Calculated properties

Li3TbDy2S6 (space group No. 12) by DFT-r2SCAN => E_form -2.1 eV atom⁻¹
Ta2TeSe2 (space group No. 11) by DFT-r2SCAN => real part of the dielectric function at 633 nm 10, imaginary permittivity ε″ at 633 nm 7.2